Simulation summary

PBE0-D3(BJ)//ωB97X-D3(BJ) gives the gas-phase dissociative electron attachment e⁻ + ZnMe(StBu) → Zn(StBu)⁻ + CH3 (remark: not checked against measurements) a thermochemical threshold E_th(0 K) of 1.42 eV.

B2GP-PLYP-D3(BJ)//ωB97X-D3(BJ) gives the gas-phase electron–MgCl(SH) collision process yielding the Mg(SH)⁺ fragment ion, a neutral Cl atom and 2 free electrons (remark: not checked against measurements) a thermochemical threshold E_th(0 K) of 11.97 eV.

r2SCAN-D4//ωB97X-D3(BJ) predicts that the gas-phase dissociative electron attachment e⁻ + ZrOCl → ZrCl⁻ + O (remark: not checked against measurements) has a thermochemical threshold E_th(0 K) of 6.93 eV.

ωB97M-V//ωB97X-D3(BJ) gives the gas-phase ion-pair formation e⁻ + CuCp(NH3) → Cu(NH3)⁺ + Cp⁻ + e⁻ (remark: not checked against measurements) a thermochemical threshold E_th(0 K) of 7.17 eV.

ωB97M-V//ωB97X-D3(BJ) gives the gas-phase dissociative electron attachment e⁻ + ZnEt2(NHMe2) → ZnEt(NHMe2)⁻ (as loosely held pieces) + C2H5 (remark: not checked against measurements) a thermochemical threshold E_th(0 K) of 2.24 eV.

CCSD(T)//ωB97X-D3(BJ) gives dissociative electron capture by Se(SH)2 in the gas phase giving Se(SH) + SH⁻ (remark: not checked against measurements) a thermochemical threshold E_th(0 K) of -0.13 eV.

PBE0-D3(BJ)//ωB97X-D3(BJ) predicts that the gas-phase electron–AlBr2I collision process yielding the AlBr2⁺ fragment ion, a neutral I atom and 2 free electrons (remark: not checked against measurements) has a thermochemical threshold E_th(0 K) of 10.99 eV.

ωB97M-V//ωB97X-D3(BJ) predicts that the reaction CoOCl2(g) + e⁻ → CoOCl⁻(g) + Cl(g) (remark: not checked against measurements; unsure, as CCSD(T) disagrees) has a thermochemical threshold E_th(0 K) of -1.35 eV.